r2SCAN+rVV10//rev-vdW-DF2 gives adsorbed CN on CoAl(110) (mixed Al/Co termination, N precoverage 4.4 nm⁻²) (surface cell area 0.91 nm²) (remark: the same calculation in rev-vdW-DF2 missed its lab check on clean surfaces; the slab's lower magnetic state isn't used) a formation energy E_f with respect to gaseous CH4, NH3 and H2 of 1.99 eV and an adsorption energy difference from the bare surface (positive if weaker) of 0.25 eV.

r2SCAN meta-GGA predicts that O_i point defect near the interface of a-HfO2 on a-InGa3Zn2O8 (on the amorphous HfO2 side of interface 1 at 3.1 Å, 1 Hf + 2 O neighbours in the +2 state and 4 Hf in the -2 state, Fermi level at the valence-band maximum of amorphous InGa3Zn2O8, isolated O2 molecules as reservoir) (remark: one site in one model; the defect moves or rebonds away from this site; not checked against measurements) has a ΔE_f, charge state +1 of -0.28 eV and a ΔE_f, charge state 0 of 0.59 eV.